Computed values

We ran r2SCAN on HSE06 geometries on an In–N defect pair (InZn–NO) in OZn (charge +1, spin 1/2, about C1 symmetry, nucleus: O with 4 Zn at 1.97 to 1.99 Å, 3.12 Å from the atom with the most spin) and found that its electric quadrupole interaction constant eQV_zz/h of O-17 is -0.67 MHz and its ∫(ρ↑ − ρ↓) dV over the atom's Voronoi cell is 0.053 electrons. We ran r2SCAN on HSE06 geometries on Y on Hf's site next to a vacancy of O in HfO2 (Pca21) (charge +2, spin 1/2, on the O site with 3 Hf at a mean 2.10 Å, about C1 symmetry, nucleus: O with 3 Hf at 2.05 to 2.33 Å and 1 O at 2.30 Å, 2.3 Å from the atom with the most spin) (remark: the electron may be partly the host's own) and found that its electric quadrupole interaction constant eQV_zz/h of O-17 is -5.58 MHz and its ∫(ρ↑ − ρ↓) dV over the atom's Voronoi cell is 0.362 electrons. When La on Zr's site next to W on Hf's site in HfZrO4 (Pc) (polar orthorhombic phase, Hf and Zr in alternate (001) planes, charge -2, spin 3/2, about C1 symmetry, nucleus: O with 1 Hf at 2.05 Å, 1 W at 2.11 Å, 1 Zr at 2.18 Å and 1 La at 2.83 Å, 2.11 Å from the atom with the most spin) is calculated with PBEsol on HSE06 geometries (remark: the sign means little, as η is near 1), the electric quadrupole interaction constant eQV_zz/h of O-17 is -1.90 MHz. We ran r2SCAN on HSE06 geometries on a Si–Si defect pair (SiHf–SiHf) in hafnon (HfO₄Si) (charge +3, spin 3/2, about C1 symmetry, nucleus: O with 1 Si at 1.70 Å and 1 Hf at 2.36 Å, with the most spin) and found that its electric quadrupole interaction constant eQV_zz/h of O-17 is -13.6 MHz and its ∫(ρ↑ − ρ↓) dV over the atom's Voronoi cell is 0.833 electrons. When an Al–Hf defect pair (AlZr–HfZr) in monoclinic O₂Zr (P2₁/c) (charge 0, spin 1/2, about C1 symmetry, nucleus: O with 3 Zr at 2.05 to 2.20 Å, 2.76 Å from the atom with the most spin) is calculated with PBEsol on HSE06 geometries (remark: a lower, rearranged state exists; the sign means little, as η is near 1), the electric quadrupole interaction constant eQV_zz/h of O-17 is 0.98 MHz. When a Hf–Zr defect pair (HfSi–ZrSi) in quartz (O₂Si) (P3₂21) (charge -1, spin 1/2, about C1 symmetry, nucleus: O with 1 Si at 1.59 Å and 1 Hf at 1.95 Å, 4.65 Å from the atom with the most spin) is calculated with r2SCAN on HSE06 geometries (remark: a lower, rearranged state exists), the electric quadrupole interaction constant eQV_zz/h of O-17 is -2.61 MHz and the ∫(ρ↑ − ρ↓) dV over the atom's Voronoi cell is 0.019 electrons. We ran r2SCAN on HSE06 geometries on a C–C defect pair (CO–CO) in alpha-Al₂O₃ (charge +1, spin 1/2, about C1 symmetry, nucleus: O with 4 Al at 1.84 to 1.98 Å, 3.74 Å from the atom with the most spin) and found that its electric quadrupole interaction constant eQV_zz/h of O-17 is 2.53 MHz and its ∫(ρ↑ − ρ↓) dV over the atom's Voronoi cell is 0.022 electrons. When Al on Y's site next to a vacancy of O in cubic Y2O3 (Ia-3) (charge -1, spin 1/2, on the Y site with 6 O at a mean 2.28 Å, about C1 symmetry, nucleus: O with 4 Y at 2.25 to 2.34 Å, 4.35 Å from the atom with the most spin) is calculated with r2SCAN on HSE06 geometries, the electric quadrupole interaction constant eQV_zz/h of O-17 is -0.92 MHz and the ∫(ρ↑ − ρ↓) dV over the atom's Voronoi cell is 0.027 electrons. When a La–H defect pair (La(Zr)–Hᵢ) in zircon (O₄SiZr) (charge +1, spin 1/2, about C1 symmetry, nucleus: O with 1 Si at 1.68 Å, 1 Zr at 2.22 Å and 1 La at 2.58 Å, with the most spin) is calculated with r2SCAN on HSE06 geometries (remark: this charge is never the stable one), the electric quadrupole interaction constant eQV_zz/h of O-17 is -5.92 MHz and the ∫(ρ↑ − ρ↓) dV over the atom's Voronoi cell is 0.395 electrons. We ran r2SCAN on HSE06 geometries on Sb on La's site in hexagonal La2O3 (P-3m1) (charge +1, spin 1/2, about C3v symmetry, nucleus: O with 5 La at 2.44 to 2.82 Å, 3.21 Å from the atom with the most spin, mean of 3 alike) (remark: this charge is never the stable one) and found that its electric quadrupole interaction constant eQV_zz/h of O-17 is 0.77 MHz and its ∫(ρ↑ − ρ↓) dV over the atom's Voronoi cell is 0.034 electrons. When Cr on the Ti site (CrTi) in anatase (O₂Ti) (charge +1, spin 1/2, about Cs symmetry, nucleus: O with 2 Ti at 1.93 to 1.96 Å and 1 Cr at 1.98 Å, 1.98 Å from the atom with the most spin) is calculated with r2SCAN on HSE06 geometries, the electric quadrupole interaction constant eQV_zz/h of O-17 is -2.78 MHz and the ∫(ρ↑ − ρ↓) dV over the atom's Voronoi cell is -0.014 electrons. We ran r2SCAN on HSE06 geometries on a N–N defect pair (NO–NO) in quartz-type GeO₂ (charge +1, spin 1/2, about C1 symmetry, nucleus: O with 2 Ge at 1.72 to 1.75 Å, 3.66 Å from the atom with the most spin) and found that its electric quadrupole interaction constant eQV_zz/h of O-17 is -7.51 MHz and its ∫(ρ↑ − ρ↓) dV over the atom's Voronoi cell is 0.011 electrons. When a Ga–Ga defect pair (GaIn–GaIn) in bixbyite In₂O₃ (charge +1, spin 1/2, on the In site with 6 O at a mean 2.18 Å and the In site with 6 O at a mean 2.19 Å, about C1 symmetry, nucleus: O with 1 Ga at 2.08 Å and 2 In at 2.19 to 2.31 Å, with the most spin) is calculated with r2SCAN on HSE06 geometries, the electric quadrupole interaction constant eQV_zz/h of O-17 is -11.0 MHz and the ∫(ρ↑ − ρ↓) dV over the atom's Voronoi cell is 0.737 electrons. When a Be–vacancy defect pair (BeGa–VGa) in β-Ga₂O₃ (C2/m) (charge -1, spin 1/2, on the Ga site with 4 O at a mean 1.84 Å and the Ga site with 6 O at a mean 2.00 Å, about C1 symmetry, nucleus: O with 1 O at 1.30 Å and 1 Ga at 1.97 Å, 1.3 Å from the atom with the most spin) is calculated with r2SCAN on HSE06 geometries (remark: this charge is never the stable one; the ground state is unsure), the electric quadrupole interaction constant eQV_zz/h of O-17 is -13.6 MHz and the ∫(ρ↑ − ρ↓) dV over the atom's Voronoi cell is 0.438 electrons. We ran r2SCAN on HSE06 geometries on W on In's site next to a vacancy of In in InGaZnO4 (P2/m) (Ga and Zn ordered in rows, charge -1, spin 1/2, on the In site with 6 O at a mean 2.19 Å and the In site with 6 O at a mean 2.19 Å, about C1 symmetry, nucleus: O with 1 W at 2.03 Å, 1 Zn at 2.03 Å and 2 In at 2.21 to 2.22 Å, 2.03 Å from the atom with the most spin) (remark: sensitive to the k-mesh) and found that its electric quadrupole interaction constant eQV_zz/h of O-17 is 0.92 MHz and its ∫(ρ↑ − ρ↓) dV over the atom's Voronoi cell is 0.042 electrons. When an O–O defect pair (ON–ON) in AlN (charge -1, spin 1/2, about C1 symmetry, nucleus: O with 3 Al at 1.79 to 1.85 Å, part of the defect, 3.8 Å from the atom with the most spin) is calculated with r2SCAN on HSE06 geometries (remark: this charge is never the stable one), the electric quadrupole interaction constant eQV_zz/h of O-17 is 2.93 MHz and the ∫(ρ↑ − ρ↓) dV over the atom's Voronoi cell is 0.002 electrons.